Simulation summary

Task: estimate the r2SCAN+rVV10 result for Ta3WS8 (Ama2) (remark: the magnetic order is undecided).
Answer: net spin moment 0.00 Bohr magnetons per atom

Task: estimate the r2SCAN meta-GGA result for GdCu18In9Ga8O36 (P1, No. 1).
Answer: ΔEf -1.44 eV atom⁻¹

In the lab, Si (Fd-3m) shows a surface energy of 1.24 J/m² (single crystal, solid-vapour).
Task: estimate the r2SCAN meta-GGA result for open-framework Si (Si24) (Cmcm, No. 63).
Answer: weighted surface energy of the Wulff shape 1.28 J/m^2, dominant facet family's share of the equilibrium crystal shape (ECS) area 22 %, flatness of the minimum-surface-energy crystal shape 1.06, elongation of the crystal's equilibrium form 1.15, degree of sphericity of the equilibrium crystal habit 0.96 and E_form (5 nm NP) 0.328 eV atom⁻¹

Q: What does r2SCAN meta-GGA give for MgMn4Sc3Ti4O16 (P2/m)?
A: The net spin moment is 0.00 Bohr magnetons per atom.

Task: estimate the r2SCAN+U result for the (210) surface of Rb2CrO4 (Pnma) (no spin).
Answer: specific surface energy 0.30 J/m^2

Q: What does HSE06 hybrid DFT give for Ge4Si5O18 (C2, No. 5)?
A: The calculated band gap is 6.58 eV.

Task: estimate the r2SCAN meta-GGA result for the (001) facet of Ni2IrGa3 (Cmmm, No. 65) (spin-restricted).
Answer: work function Φ 4.59 eV

Q: What does HSE06 hybrid DFT give for AgMnF6 (P-1, No. 2)?
A: The V/N is 13.6 Å³/atom.

Task: estimate the r2SCAN+rVV10 result for NaY2Rh2O7 (Cmc21, No. 36).
Answer: net spin moment 0.00 Bohr magnetons per atom

Q: What does r2SCAN+D4 give for Ga4Sb3Se4 (P312, No. 149)?
A: The V/N is 29.6 Å³/atom.

Q: What does r2SCAN meta-GGA give for the (021) facet of Ni2B (Cmce, No. 64) (spin-restricted)?
A: The specific surface energy is 2.63 J/m^2.

Q: What does r2SCAN meta-GGA give for the (551) facet of Ra2RhH6 (Fm-3m, No. 225)?
A: The specific surface energy is 0.52 J/m^2.